- molybdenite (MoS<sub>2</sub>) (space group P6<sub>3</sub>/mmc, hexagonal), C<sub>S</sub>-Se<sub>S</sub>, 2H polytype, at the measured lattice, charge 0, C3v symmetry: HSE06 mean separation of the defect's carbon atom from 3 neighbouring molybdenum atoms 2.010 Å